First-principles data

Formula; System; Theory; Remark; Result
surface step CCH2CHC* + O* → CCHCHC* + OH* on the (0001) face of ruthenium; -; r2SCAN+rVV10//rev-vdW-DF2; not checked against measurements; reaction energy (each species adsorbed separately) 0.34 eV
a-SiO2 (4.1 OH/nm²); "reaction O-H* + Ru(EtCp)(NC4H4) → O-Ru(EtCp)* + pyrrole (Ru(EtCp)(NC4H4) = (ethylcyclopentadienyl)(pyrrolyl)ruthenium) at a full inhibitor layer of acetic acid (bound by AcOH + OH* → C2H3O2* + H2O; 3.4 per nm²), cell footprint 1.45 nm²"; ωB97M-V//r2SCAN+rVV10; "not checked against measurements; one patch of a glass that a learned potential made; the slab has a lower form"; reaction energy (from the separated reactants to the adsorbed products) 0.53 eV
*WOCl3 → *WCl3 + *O on t-WSi2(112) (tetragonal phase, Si-terminated); -; RPBE//rev-vdW-DF2; "this method puts whole depositions too far uphill; the surface itself rearranges"; reaction energy (each species adsorbed separately) -1.15 eV
acetylacetonate transfer from adsorbed Al(acac) to the Mo(321) surface to leave a bare Al adatom; acac: acetylacetonate; RPBE//rev-vdW-DF2; this method puts whole depositions too far uphill; reaction energy (each species adsorbed separately) 0.15 eV
the reaction PFO* → PO* + F* on Ir(111); -; RPBE//rev-vdW-DF2; not checked against measurements; reaction energy (each species adsorbed separately) 0.50 eV
reaction N2* → 2 N* on Si-terminated CoSi2(111) precovered with 16.1 Si per nm²; 1.12 nm² of surface per periodic cell; RPBE//rev-vdW-DF2; "not checked against measurements; the surface itself rearranges; the products may have a lower form, or attract"; reaction energy (each species adsorbed separately) 1.48 eV
dimerized Si(100)-(2×1) surface saturated with one H atom per dimer atom; reaction Si-H* + Si3H8 → Si-SiH2(SiH3)* + SiH4, cell footprint 1.18 nm²; r2SCAN+rVV10; not checked against measurements; "reaction energy (from the separated reactants to the adsorbed products) -0.42 eV; reaction energy (from the separated reactants to the separated products) -0.30 eV; desorption energy of the gaseous product 0.13 eV"
CH2NH2* → CH2* + NH2* on Si-terminated C54-TiSi2(111); -; RPBE//rev-vdW-DF2; not checked against measurements; reaction energy (each species adsorbed separately) -0.38 eV
amorphous SiOₓ with x = 1.75 (modelled as Si40O70); reaction Si-O + HF → Si-F + H-O of one molecule with one Si-O bond, at one 1.63 Å bond picked for a low product, with the attacked Si bonded to 4 O, and the leaving O to 2 Si at an angle of 139° to the bond; PBE0-D3(BJ) on r2SCAN+rVV10 geometries; "the same calculation in r2SCAN+rVV10 missed its lab check on reaction energies; the glass is a bond-switching model"; reaction energy (from the free gas and the empty glass, negative if favourable) -0.88 eV
scission of AlH2Br* into AlH2* and Br* on γ-TiAl(110) terminated by Al; -; RPBE//rev-vdW-DF2; "this method puts whole depositions too far uphill; a bond is so stretched that an adsorbate may be little more than its pieces"; reaction energy (each species adsorbed separately) 0.38 eV
hydrogenated amorphous silicon carbon nitride (SiCN:H) with 21 at.% H (model composition Si46N32C26H28); reaction Si-N + HF → Si-F + H-N of one molecule with one Si-N bond, one site picked for a low product, d(Si–N) = 1.79 Å, CN(attacked Si) = 1 H + 3 N, CN(leaving N) = 3 Si, ∠Si–N–Si = 89° and 120° to this bond; PBE0-D3(BJ) on r2SCAN+rVV10 geometries; "the same calculation in r2SCAN+rVV10 missed its lab check on reaction energies; the glass is a bond-switching model; this glass's gap and easiest reactions may be those of defects"; reaction energy (from the free gas and the empty glass, negative if favourable) -2.07 eV
the reaction SiFCH3* → CH3* + SiF* on W(110); -; rev-vdW-DF2; not checked against measurements; reaction energy (each species adsorbed separately) -0.80 eV